First-principles data

Within DFT-PBEsol, ScTaO$_4$ in P2$_1$/c is found to have a calculated smallest direct gap of 2.673 eV.